Relaxed structures from a DFT study of a neutral Al atom on Ge's site in clean Ge(111)-2×2 with adatoms

They can include metastable forms and reference structures, such as a clean host or a free molecule. Learned potentials proposed many of the starting structures, and made any amorphous part.

A slab (AlGe122H12), relaxed in r2SCAN+rVV10 with the first 36 atoms held:
135
Lattice="13.8573 0 0 6.9286 12.0007 0 0 0 30" pbc="T T F"
H 4.619 0 6
H 11.548 0 6
H 1.155 2 6
H 8.083 2 6
H 4.619 4 6
H 11.548 4 6
H 8.083 6 6
H 15.012 6 6
H 4.619 8.001 6
H 11.548 8.001 6
H 8.083 10.001 6
H 15.012 10.001 6
Ge 4.619 0 7.54
Ge 11.548 0 7.54
Ge 1.155 2 7.54
Ge 8.083 2 7.54
Ge 4.619 4 7.54
Ge 11.548 4 7.54
Ge 8.083 6 7.54
Ge 15.012 6 7.54
Ge 4.619 8.001 7.54
Ge 11.548 8.001 7.54
Ge 8.083 10.001 7.54
Ge 15.012 10.001 7.54
Ge 0 0 8.357
Ge 6.929 0 8.357
Ge 3.464 2 8.357
Ge 10.393 2 8.357
Ge 6.929 4 8.357
Ge 13.857 4 8.357
Ge 3.464 6 8.357
Ge 10.393 6 8.357
Ge 6.929 8.001 8.357
Ge 13.857 8.001 8.357
Ge 10.393 10.001 8.357
Ge 17.322 10.001 8.357
Ge 0.005 0.009 10.792
Ge 3.456 2 10.792
Ge 10.393 2 10.804
Ge 6.935 4.008 10.792
Ge 13.861 3.992 10.791
Ge 3.465 6 10.804
Ge 10.383 5.999 10.792
Ge 6.932 7.994 10.791
Ge 13.862 8.008 10.792
Ge 10.393 10 10.804
Ge 17.312 10.001 10.792
Ge 13.863 11.993 10.791
Ge 2.309 0.001 11.629
Ge 9.237 -0.001 11.63
Ge 5.774 2.001 11.564
Ge 12.704 2.001 11.63
Ge 2.308 3.999 11.627
Ge 9.239 4 11.633
Ge 5.776 6 11.626
Ge 12.702 6 11.564
Ge 9.237 7.998 11.626
Ge 16.166 8.001 11.629
Ge 5.773 10.001 11.564
Ge 12.705 10.001 11.627
Ge 5.78 2 13.989
Ge 12.699 5.995 13.989
Ge 19.628 10.005 13.988
Ge 2.307 0.007 14.086
Ge 12.709 1.999 14.086
Ge 2.306 3.991 14.083
Ge 9.237 4.003 14.09
Ge 5.784 6 14.082
Ge 9.233 7.991 14.081
Ge 16.162 8.006 14.086
Ge 12.712 9.999 14.083
Ge 16.164 11.995 14.087
Ge 4.638 0.029 14.86
Ge 8.051 1.999 14.874
Ge 15.011 2.001 14.944
Ge 4.635 3.974 14.858
Ge 11.565 4.028 14.874
Ge 8.084 5.999 14.943
Ge 14.978 5.999 14.859
Ge 4.636 8.029 14.858
Ge 11.562 7.974 14.857
Ge 8.05 10 14.858
Ge 15.012 10.002 14.944
Ge 18.491 11.976 14.871
Ge 4.671 0.079 17.313
Ge 8.011 1.999 17.322
Ge 4.668 3.928 17.311
Ge 11.585 4.062 17.321
Ge 14.917 5.995 17.312
Ge 11.586 7.922 17.31
Ge 18.518 8.085 17.31
Ge 7.99 10.007 17.31
Ge 18.51 11.943 17.317
Ge 1.153 1.999 17.415
Ge 8.086 5.995 17.414
Ge 15.014 10.002 17.415
Ge 17.315 6.01 17.737
Ge 10.388 10.011 17.737
Ge 10.388 2.009 17.845
Ge 6.934 0 18.288
Ge 13.851 0.012 18.278
Ge 3.456 2.008 18.269
Ge 6.93 4.008 18.281
Ge 13.855 3.995 18.287
Ge 10.385 6.003 18.28
Ge 6.931 7.996 18.272
Ge 13.854 8.012 18.268
Ge 17.314 10.012 18.278
Ge 3.477 5.985 20.129
Ge 10.4 9.984 20.129
Ge 10.404 1.98 20.205
Ge 6.872 0.143 20.782
Ge 3.643 1.989 20.763
Ge 6.889 3.851 20.771
Ge 13.763 4.118 20.781
Ge 10.538 5.959 20.77
Ge 13.779 7.844 20.762
Ge 6.838 8.158 20.769
Ge 17.464 10.016 20.768
Ge 20.702 11.885 20.768
Ge 16.215 4.098 21.302
Ge 5.669 6.001 21.301
Ge 16.224 7.909 21.297
Ge 9.29 8.092 21.301
Ge 12.595 10.01 21.302
Ge 9.29 11.907 21.297
Ge 9.285 0.097 21.455
Ge 12.594 2.007 21.456
Ge 9.291 3.907 21.458
Ge 5.776 2.021 22.031
Ge 12.684 6.008 22.024
Ge 19.611 10.036 22.022
Ge 17.319 6.006 22.73
Ge 10.389 10.006 22.73
Al 10.39 2.003 22.801

A slab (AlGe122H12), relaxed in r2SCAN+rVV10 with the first 36 atoms held:
135
Lattice="13.8573 0 0 6.9286 12.0007 0 0 0 30" pbc="T T F"
H 4.619 0 6
H 11.548 0 6
H 1.155 2 6
H 8.083 2 6
H 4.619 4 6
H 11.548 4 6
H 8.083 6 6
H 15.012 6 6
H 4.619 8.001 6
H 11.548 8.001 6
H 8.083 10.001 6
H 15.012 10.001 6
Ge 4.619 0 7.54
Ge 11.548 0 7.54
Ge 1.155 2 7.54
Ge 8.083 2 7.54
Ge 4.619 4 7.54
Ge 11.548 4 7.54
Ge 8.083 6 7.54
Ge 15.012 6 7.54
Ge 4.619 8.001 7.54
Ge 11.548 8.001 7.54
Ge 8.083 10.001 7.54
Ge 15.012 10.001 7.54
Ge 0 0 8.357
Ge 6.929 0 8.357
Ge 3.464 2 8.357
Ge 10.393 2 8.357
Ge 6.929 4 8.357
Ge 13.857 4 8.357
Ge 3.464 6 8.357
Ge 10.393 6 8.357
Ge 6.929 8.001 8.357
Ge 13.857 8.001 8.357
Ge 10.393 10.001 8.357
Ge 17.322 10.001 8.357
Ge 0.005 0.01 10.792
Ge 3.456 2 10.791
Ge 10.393 2 10.804
Ge 6.936 4.008 10.792
Ge 13.86 3.993 10.791
Ge 3.465 6 10.804
Ge 10.383 5.998 10.792
Ge 6.932 7.995 10.792
Ge 13.862 8.008 10.791
Ge 10.393 10 10.804
Ge 17.311 10.001 10.792
Ge 13.862 11.994 10.79
Ge 2.31 0.001 11.628
Ge 9.237 0 11.629
Ge 5.775 2.001 11.564
Ge 12.703 2.001 11.629
Ge 2.307 3.998 11.625
Ge 9.239 3.999 11.634
Ge 5.777 6 11.625
Ge 12.702 6 11.564
Ge 9.237 7.997 11.626
Ge 16.166 8 11.628
Ge 12.706 10.001 11.625
Ge 19.629 10.004 11.564
Ge 5.779 2.001 13.989
Ge 12.699 5.996 13.989
Ge 19.626 10.009 13.99
Ge 2.308 0.007 14.086
Ge 12.709 2.001 14.085
Ge 2.304 3.99 14.08
Ge 9.236 4.004 14.093
Ge 5.787 5.999 14.081
Ge 9.232 7.989 14.081
Ge 16.162 8.005 14.086
Ge 12.715 10 14.08
Ge 16.162 11.996 14.085
Ge 4.64 0.027 14.859
Ge 8.051 1.998 14.874
Ge 15.01 1.999 14.944
Ge 4.633 3.975 14.851
Ge 11.565 4.027 14.875
Ge 14.978 5.996 14.859
Ge 4.638 8.027 14.851
Ge 11.563 7.976 14.852
Ge 8.051 9.998 14.851
Ge 15.014 10.002 14.944
Ge 18.487 11.982 14.871
Ge 8.086 5.997 14.95
Ge 4.672 0.078 17.313
Ge 7.98 2.009 17.326
Ge 4.657 3.932 17.3
Ge 11.592 4.094 17.326
Ge 14.918 5.994 17.313
Ge 11.587 7.934 17.301
Ge 4.668 8.087 17.301
Ge 7.984 10.002 17.301
Ge 18.496 11.966 17.323
Ge 1.152 1.995 17.416
Ge 8.092 5.986 17.424
Ge 15.017 10 17.416
Ge 17.316 6.017 17.731
Ge 10.381 10.014 17.731
Ge 10.359 2.058 17.826
Ge 13.847 0.005 18.268
Ge 3.457 2.006 18.263
Ge 6.905 4.011 18.292
Ge 13.86 3.989 18.295
Ge 10.396 6.027 18.294
Ge 6.936 7.989 18.265
Ge 13.856 8.01 18.264
Ge 17.322 10.011 18.268
Ge 13.865 11.993 18.294
Ge 3.464 5.965 20.122
Ge 10.424 9.983 20.122
Ge 10.515 1.789 20.18
Ge 6.88 0.139 20.793
Ge 3.629 1.965 20.757
Ge 6.872 3.851 20.784
Ge 13.759 4.115 20.795
Ge 10.554 5.975 20.785
Ge 13.804 7.836 20.759
Ge 6.853 8.133 20.761
Ge 17.51 9.953 20.755
Ge 6.875 11.814 20.756
Al 9.312 3.875 21.275
Ge 2.359 4.078 21.298
Ge 5.662 5.986 21.284
Ge 16.233 7.887 21.292
Ge 9.308 8.09 21.284
Ge 12.611 9.995 21.299
Ge 9.302 11.886 21.292
Ge 9.33 0.025 21.405
Ge 12.635 1.934 21.405
Ge 5.753 2.019 22.017
Ge 12.696 6.028 22.027
Ge 5.775 9.999 22.037
Ge 3.473 5.989 22.722
Ge 10.398 9.987 22.722
Ge 10.397 1.994 22.761

A slab (AlGe122H12, net moment 1 μB), relaxed in r2SCAN+rVV10 with the first 36 atoms held:
135
Lattice="13.8573 0 0 6.9286 12.0007 0 0 0 30" pbc="T T F"
H 4.619 0 6
H 11.548 0 6
H 1.155 2 6
H 8.083 2 6
H 4.619 4 6
H 11.548 4 6
H 8.083 6 6
H 15.012 6 6
H 4.619 8.001 6
H 11.548 8.001 6
H 8.083 10.001 6
H 15.012 10.001 6
Ge 4.619 0 7.54
Ge 11.548 0 7.54
Ge 1.155 2 7.54
Ge 8.083 2 7.54
Ge 4.619 4 7.54
Ge 11.548 4 7.54
Ge 8.083 6 7.54
Ge 15.012 6 7.54
Ge 4.619 8.001 7.54
Ge 11.548 8.001 7.54
Ge 8.083 10.001 7.54
Ge 15.012 10.001 7.54
Ge 0 0 8.357
Ge 6.929 0 8.357
Ge 3.464 2 8.357
Ge 10.393 2 8.357
Ge 6.929 4 8.357
Ge 13.857 4 8.357
Ge 3.464 6 8.357
Ge 10.393 6 8.357
Ge 6.929 8.001 8.357
Ge 13.857 8.001 8.357
Ge 10.393 10.001 8.357
Ge 17.322 10.001 8.357
Ge 0.006 0.009 10.792
Ge 3.456 2.001 10.792
Ge 10.391 2.001 10.804
Ge 6.932 4.008 10.792
Ge 13.863 3.993 10.792
Ge 3.465 6 10.803
Ge 10.382 6 10.792
Ge 6.932 7.992 10.792
Ge 13.861 8.01 10.792
Ge 10.393 10.003 10.803
Ge 17.311 10.002 10.792
Ge 13.861 11.995 10.792
Ge 2.311 0.002 11.629
Ge 9.236 0 11.629
Ge 5.774 2 11.568
Ge 12.703 2 11.623
Ge 2.311 3.998 11.629
Ge 9.236 4 11.629
Ge 5.775 5.998 11.629
Ge 12.703 6 11.559
Ge 9.238 8 11.623
Ge 16.167 8.001 11.623
Ge 5.774 10 11.559
Ge 12.704 10.003 11.629
Ge 5.774 2 13.996
Ge 12.703 6 13.983
Ge 5.774 10 13.983
Ge 2.308 0.01 14.088
Ge 12.708 2 14.078
Ge 2.308 3.991 14.088
Ge 9.231 4.007 14.087
Ge 5.783 5.997 14.088
Ge 9.235 7.996 14.078
Ge 16.164 8.006 14.077
Ge 12.711 10.004 14.088
Ge 16.16 11.995 14.088
Ge 4.637 0.029 14.873
Ge 8.049 1.999 14.873
Ge 15.008 1.999 14.939
Ge 4.637 3.969 14.873
Ge 11.563 4.027 14.851
Ge 8.086 6.004 14.938
Ge 14.981 5.999 14.851
Ge 4.636 8.026 14.851
Ge 11.565 7.973 14.851
Ge 8.052 10.001 14.851
Ge 15.015 9.996 14.938
Ge 18.492 11.972 14.851
Ge 4.662 0.078 17.335
Ge 7.994 2.002 17.335
Ge 4.664 3.922 17.335
Ge 11.589 4.078 17.304
Ge 14.925 6 17.303
Ge 11.593 7.926 17.303
Ge 4.663 8.076 17.303
Ge 7.996 10.004 17.303
Ge 18.519 11.924 17.303
Ge 15.004 2.002 17.41
Ge 8.086 6.009 17.409
Ge 15.015 9.995 17.409
Ge 10.397 1.999 17.736
Ge 3.464 6.001 17.735
Ge 10.392 9.996 17.736
Ge 13.856 0.004 18.262
Ge 3.441 2 18.284
Ge 6.94 4.02 18.284
Ge 13.856 3.998 18.262
Ge 10.39 6.003 18.262
Ge 6.932 8 18.261
Ge 13.861 8.002 18.262
Ge 17.318 9.998 18.262
Ge 13.868 11.982 18.283
Ge 10.393 2.015 20.131
Ge 17.308 6.024 20.13
Ge 10.381 10.008 20.131
Ge 6.907 0.037 20.79
Ge 3.499 2.009 20.791
Ge 6.904 3.975 20.791
Ge 13.74 4.159 20.761
Ge 10.58 6.032 20.761
Ge 13.774 7.832 20.76
Ge 6.85 8.181 20.76
Ge 17.509 9.988 20.76
Ge 20.665 11.854 20.761
Ge 9.338 0.076 21.292
Ge 12.596 2.005 21.302
Ge 9.335 3.941 21.295
Ge 16.173 4.131 21.291
Ge 5.658 6.06 21.291
Ge 16.212 7.923 21.306
Ge 9.287 8.095 21.302
Ge 12.587 9.952 21.292
Ge 9.241 11.887 21.295
Al 5.771 2.005 21.677
Ge 12.7 6.004 22.029
Ge 19.629 10.004 22.029
Ge 10.408 2.005 22.737
Ge 17.31 6.022 22.735
Ge 10.381 9.99 22.737

A slab (AlGe122H12), relaxed in r2SCAN+rVV10 with the first 36 atoms held:
135
Lattice="13.8573 0 0 6.9286 12.0007 0 0 0 30" pbc="T T F"
H 4.619 0 6
H 11.548 0 6
H 1.155 2 6
H 8.083 2 6
H 4.619 4 6
H 11.548 4 6
H 8.083 6 6
H 15.012 6 6
H 4.619 8.001 6
H 11.548 8.001 6
H 8.083 10.001 6
H 15.012 10.001 6
Ge 4.619 0 7.54
Ge 11.548 0 7.54
Ge 1.155 2 7.54
Ge 8.083 2 7.54
Ge 4.619 4 7.54
Ge 11.548 4 7.54
Ge 8.083 6 7.54
Ge 15.012 6 7.54
Ge 4.619 8.001 7.54
Ge 11.548 8.001 7.54
Ge 8.083 10.001 7.54
Ge 15.012 10.001 7.54
Ge 0 0 8.357
Ge 6.929 0 8.357
Ge 3.464 2 8.357
Ge 10.393 2 8.357
Ge 6.929 4 8.357
Ge 13.857 4 8.357
Ge 3.464 6 8.357
Ge 10.393 6 8.357
Ge 6.929 8.001 8.357
Ge 13.857 8.001 8.357
Ge 10.393 10.001 8.357
Ge 17.322 10.001 8.357
Ge 0.005 0.009 10.792
Ge 3.453 2 10.79
Ge 10.393 2 10.805
Ge 6.935 4.008 10.792
Ge 13.861 3.992 10.791
Ge 3.464 6 10.805
Ge 10.383 5.998 10.792
Ge 6.934 7.992 10.79
Ge 13.863 8.01 10.79
Ge 10.393 10.001 10.805
Ge 17.311 10.001 10.792
Ge 13.862 11.994 10.791
Ge 2.309 0.001 11.63
Ge 5.771 2.001 11.559
Ge 12.704 2 11.631
Ge 2.308 3.998 11.628
Ge 9.239 4 11.634
Ge 5.777 6 11.626
Ge 12.703 6.003 11.559
Ge 9.237 7.998 11.626
Ge 16.166 8.001 11.63
Ge 5.774 10 11.559
Ge 12.705 10.001 11.628
Ge 16.166 11.999 11.631
Ge 5.772 2 13.982
Ge 12.703 6.001 13.982
Ge 5.774 10 13.982
Ge 2.305 0.008 14.088
Ge 12.709 2 14.088
Ge 2.305 3.991 14.085
Ge 9.237 4.002 14.093
Ge 5.785 5.999 14.083
Ge 9.234 7.99 14.083
Ge 16.162 8.009 14.088
Ge 12.713 10 14.085
Ge 16.164 11.995 14.088
Ge 4.637 0.029 14.859
Ge 8.042 1.998 14.865
Ge 15.009 2.001 14.95
Ge 4.634 3.973 14.857
Ge 11.57 4.035 14.865
Ge 8.085 5.998 14.947
Ge 14.978 5.999 14.859
Ge 4.637 8.028 14.856
Ge 11.563 7.974 14.857
Ge 8.051 9.998 14.856
Ge 15.013 10.003 14.95
Ge 18.494 11.97 14.863
Ge 4.671 0.08 17.313
Ge 8 1.997 17.313
Ge 4.666 3.929 17.31
Ge 11.592 4.071 17.313
Ge 14.917 5.995 17.312
Ge 11.586 7.925 17.31
Ge 18.519 8.084 17.308
Ge 7.99 10.005 17.308
Ge 18.511 11.94 17.311
Ge 15.007 2 17.424
Ge 8.088 5.992 17.421
Ge 15.014 10.005 17.424
Ge 17.314 6.01 17.734
Ge 10.388 10.012 17.734
Ge 10.383 2.016 17.767
Ge 6.933 0 18.297
Ge 13.849 0.008 18.279
Ge 3.457 2.007 18.267
Ge 6.93 4.004 18.28
Ge 13.854 3.996 18.297
Ge 10.389 6.001 18.28
Ge 6.932 7.995 18.267
Ge 13.855 8.01 18.267
Ge 17.319 10.011 18.279
Al 10.41 1.972 20.143
Ge 3.481 5.981 20.127
Ge 10.401 9.977 20.127
Ge 6.847 0.13 20.806
Ge 3.642 1.986 20.761
Ge 6.877 3.851 20.782
Ge 13.786 4.136 20.806
Ge 10.548 5.97 20.782
Ge 13.781 7.839 20.761
Ge 6.838 8.158 20.764
Ge 17.473 9.996 20.779
Ge 6.857 11.868 20.78
Ge 9.273 0.083 21.296
Ge 12.613 2.011 21.296
Ge 9.287 3.915 21.348
Ge 2.376 4.096 21.308
Ge 5.669 6.009 21.301
Ge 16.223 7.897 21.296
Ge 9.283 8.096 21.301
Ge 12.587 9.991 21.308
Ge 9.3 11.9 21.297
Ge 5.767 2.019 22.043
Ge 12.69 6.016 22.043
Ge 19.617 10.026 22.042
Ge 10.394 1.998 22.742
Ge 3.47 6.005 22.73
Ge 10.387 9.998 22.73

A slab (AlGe122H12, net moment 1 μB), relaxed in r2SCAN+rVV10 with the first 36 atoms held:
135
Lattice="13.8573 0 0 6.9286 12.0007 0 0 0 30" pbc="T T F"
H 4.619 0 6
H 11.548 0 6
H 1.155 2 6
H 8.083 2 6
H 4.619 4 6
H 11.548 4 6
H 8.083 6 6
H 15.012 6 6
H 4.619 8.001 6
H 11.548 8.001 6
H 8.083 10.001 6
H 15.012 10.001 6
Ge 4.619 0 7.54
Ge 11.548 0 7.54
Ge 1.155 2 7.54
Ge 8.083 2 7.54
Ge 4.619 4 7.54
Ge 11.548 4 7.54
Ge 8.083 6 7.54
Ge 15.012 6 7.54
Ge 4.619 8.001 7.54
Ge 11.548 8.001 7.54
Ge 8.083 10.001 7.54
Ge 15.012 10.001 7.54
Ge 0 0 8.357
Ge 6.929 0 8.357
Ge 3.464 2 8.357
Ge 10.393 2 8.357
Ge 6.929 4 8.357
Ge 13.857 4 8.357
Ge 3.464 6 8.357
Ge 10.393 6 8.357
Ge 6.929 8.001 8.357
Ge 13.857 8.001 8.357
Ge 10.393 10.001 8.357
Ge 17.322 10.001 8.357
Ge 0.004 0.009 10.792
Ge 3.456 2.001 10.792
Ge 10.391 2.002 10.803
Ge 6.933 4.009 10.793
Ge 13.862 3.993 10.791
Ge 3.466 6 10.803
Ge 10.384 6 10.792
Ge 6.932 7.993 10.792
Ge 13.862 8.009 10.792
Ge 10.393 10.001 10.803
Ge 17.312 10.002 10.791
Ge 13.861 11.995 10.792
Ge 2.309 0.001 11.626
Ge 9.237 -0.001 11.626
Ge 5.774 2.001 11.567
Ge 12.702 2 11.624
Ge 2.31 3.999 11.626
Ge 9.237 4.002 11.63
Ge 5.776 6 11.63
Ge 12.703 6 11.563
Ge 9.238 7.999 11.623
Ge 16.168 8 11.624
Ge 5.773 10.001 11.563
Ge 12.704 10.001 11.627
Ge 5.776 2.003 13.995
Ge 12.704 5.999 13.989
Ge 19.63 10.001 13.989
Ge 2.304 0.007 14.083
Ge 12.706 2.001 14.08
Ge 2.307 3.992 14.083
Ge 9.231 4.01 14.088
Ge 5.786 5.999 14.088
Ge 9.234 7.993 14.078
Ge 16.166 8.004 14.079
Ge 12.711 10 14.084
Ge 16.161 11.995 14.083
Ge 4.635 0.027 14.857
Ge 8.055 1.999 14.865
Ge 15.008 2 14.931
Ge 4.634 3.974 14.865
Ge 11.562 4.027 14.858
Ge 8.087 6.005 14.948
Ge 14.983 5.998 14.856
Ge 4.637 8.026 14.858
Ge 11.562 7.972 14.853
Ge 8.053 9.998 14.852
Ge 15.016 9.995 14.93
Ge 18.49 11.974 14.856
Ge 4.659 0.072 17.314
Ge 7.99 2.028 17.321
Ge 4.688 3.933 17.321
Ge 11.589 4.082 17.313
Ge 14.931 6 17.311
Ge 11.585 7.916 17.306
Ge 4.667 8.078 17.313
Ge 7.99 9.992 17.306
Ge 18.515 11.93 17.31
Ge 14.998 2.001 17.4
Ge 8.077 5.991 17.42
Ge 15.018 9.99 17.399
Ge 10.392 2.005 17.744
Ge 3.47 6.001 17.744
Ge 10.389 9.993 17.726
Ge 3.448 2.008 18.235
Ge 13.872 11.99 18.232
Ge 0.003 0 18.252
Ge 6.934 4.01 18.328
Ge 13.86 3.997 18.265
Ge 10.382 5.999 18.281
Ge 6.933 7.991 18.28
Ge 13.855 8.004 18.253
Ge 17.317 10.001 18.264
Ge 10.401 2.035 20.142
Ge 17.326 6.035 20.142
Ge 10.367 9.979 20.123
Ge 6.89 0.02 20.738
Ge 3.495 1.983 20.741
Ge 13.771 7.85 20.749
Ge 20.685 11.859 20.749
Ge 13.772 4.155 20.768
Ge 10.592 5.989 20.786
Ge 6.809 8.168 20.786
Ge 17.493 10.01 20.767
Al 6.926 4.008 20.872
Ge 9.33 0.108 21.301
Ge 12.629 1.996 21.272
Ge 16.209 4.137 21.302
Ge 16.19 7.943 21.276
Ge 9.269 8.062 21.283
Ge 12.565 9.95 21.291
Ge 9.252 11.865 21.295
Ge 9.354 3.911 21.379
Ge 5.626 6.059 21.373
Ge 5.763 1.985 21.566
Ge 12.729 6.016 22.027
Ge 19.628 10.033 22.026
Ge 10.483 2.001 22.736
Ge 17.272 6.085 22.736
Ge 10.37 9.969 22.725

A slab (AlGe122H12), relaxed in r2SCAN+rVV10 with the first 36 atoms held:
135
Lattice="13.8573 0 0 6.9286 12.0007 0 0 0 30" pbc="T T F"
H 4.619 0 6
H 11.548 0 6
H 1.155 2 6
H 8.083 2 6
H 4.619 4 6
H 11.548 4 6
H 8.083 6 6
H 15.012 6 6
H 4.619 8.001 6
H 11.548 8.001 6
H 8.083 10.001 6
H 15.012 10.001 6
Ge 4.619 0 7.54
Ge 11.548 0 7.54
Ge 1.155 2 7.54
Ge 8.083 2 7.54
Ge 4.619 4 7.54
Ge 11.548 4 7.54
Ge 8.083 6 7.54
Ge 15.012 6 7.54
Ge 4.619 8.001 7.54
Ge 11.548 8.001 7.54
Ge 8.083 10.001 7.54
Ge 15.012 10.001 7.54
Ge 0 0 8.357
Ge 6.929 0 8.357
Ge 3.464 2 8.357
Ge 10.393 2 8.357
Ge 6.929 4 8.357
Ge 13.857 4 8.357
Ge 3.464 6 8.357
Ge 10.393 6 8.357
Ge 6.929 8.001 8.357
Ge 13.857 8.001 8.357
Ge 10.393 10.001 8.357
Ge 17.322 10.001 8.357
Ge 13.86 0.009 10.792
Ge 3.452 1.999 10.79
Ge 10.393 2 10.805
Ge 6.937 4.006 10.793
Ge 13.86 3.991 10.792
Ge 3.465 6 10.805
Ge 10.383 5.996 10.793
Ge 6.935 7.99 10.789
Ge 13.864 8.011 10.79
Ge 10.393 10 10.805
Ge 17.312 10.003 10.792
Ge 13.864 11.994 10.792
Ge 2.307 0 11.63
Ge 9.238 0.001 11.637
Ge 5.769 2 11.558
Ge 12.702 2.001 11.637
Ge 9.239 3.998 11.641
Ge 16.164 3.999 11.628
Ge 5.777 5.999 11.628
Ge 12.705 6.005 11.558
Ge 9.238 7.997 11.627
Ge 16.168 8.003 11.63
Ge 5.775 9.998 11.558
Ge 12.705 10.002 11.628
Ge 5.774 2 13.979
Ge 12.703 6 13.979
Ge 5.774 10.001 13.979
Ge 2.303 0.008 14.088
Ge 9.238 0.001 14.095
Ge 12.701 2.001 14.095
Ge 2.304 3.991 14.084
Ge 9.241 3.996 14.101
Ge 5.786 5.998 14.084
Ge 9.234 7.989 14.084
Ge 16.163 8.01 14.088
Ge 12.714 10.001 14.084
Ge 4.634 0.031 14.859
Ge 8.032 2 14.887
Ge 15.005 2.002 14.948
Ge 4.633 3.973 14.858
Ge 11.573 4.045 14.887
Ge 8.086 5.996 14.949
Ge 14.977 6.003 14.858
Ge 4.638 8.03 14.858
Ge 11.564 7.975 14.858
Ge 8.048 9.999 14.858
Ge 15.014 10.008 14.948
Ge 18.498 11.964 14.884
Ge 4.653 0.074 17.311
Ge 7.998 1.997 17.333
Ge 4.658 3.929 17.31
Ge 11.593 4.073 17.333
Ge 14.931 6.008 17.311
Ge 11.59 7.931 17.31
Ge 4.667 8.072 17.311
Ge 7.997 9.995 17.311
Ge 18.519 11.927 17.329
Ge 15.002 2.001 17.422
Ge 8.09 5.989 17.422
Ge 15.016 10.01 17.422
Al 10.387 2.01 17.746
Ge 17.318 6.011 17.734
Ge 10.386 10.009 17.734
Ge 6.913 0.011 18.269
Ge 3.45 2.009 18.267
Ge 6.916 4 18.267
Ge 13.856 4.02 18.269
Ge 10.4 6.011 18.266
Ge 6.932 7.994 18.275
Ge 13.857 8.017 18.267
Ge 17.327 10.004 18.265
Ge 20.78 11.998 18.265
Ge 3.471 5.994 20.128
Ge 10.395 9.991 20.128
Ge 10.401 1.986 20.172
Ge 6.844 0.15 20.769
Ge 3.634 1.994 20.762
Ge 6.858 3.851 20.762
Ge 13.77 4.148 20.768
Ge 10.557 5.987 20.762
Ge 13.777 7.851 20.762
Ge 6.841 8.152 20.77
Ge 17.485 9.998 20.761
Ge 6.849 11.857 20.761
Ge 9.291 0.102 21.332
Ge 12.588 2.005 21.332
Ge 9.298 3.896 21.335
Ge 16.217 4.097 21.301
Ge 5.666 6.003 21.301
Ge 16.222 7.908 21.3
Ge 9.29 8.094 21.301
Ge 12.593 10.006 21.301
Ge 9.291 11.907 21.301
Ge 5.767 2.015 22.035
Ge 12.693 6.014 22.036
Ge 19.62 10.019 22.036
Ge 17.319 6.003 22.732
Ge 10.391 10.004 22.732
Ge 10.391 2.003 22.8
